Calculated properties

HfCrZn4 (F-43m)
functional: r2SCAN meta-GGA
unscreened free-electron (Drude) plasma energy: 2.73 eV
lowest-energy plasmon: 13.05 eV
solar absorptance of an opaque sample: 46 %
luminous transmittance of a 10 nm thick film: 18 %
mean imaginary part of the interband dielectric function from 800 to 2500 nm: 24

CsGaH4 (Pnma)
functional: r2SCAN meta-GGA
shear modulus G: 5.0 GPa
Young modulus: 12.7 GPa
Poisson's ratio: 0.28
ρ_calc: 2.96 g cm⁻³
bulk modulus under hydrostatic loading: 9.4 GPa
A_U: 0.66

C5H7ClN2O3S (P2_1/c)
functional: r2SCAN+rVV10
electron effective mass m*: 9.90 mₑ

LiVN2 (Pna2_1)
functional: r2SCAN meta-GGA
average Bader volume of Li: 3.2 Å³
average Bader volume of V: 7.9 Å³
average Bader volume of N: 16.8 Å³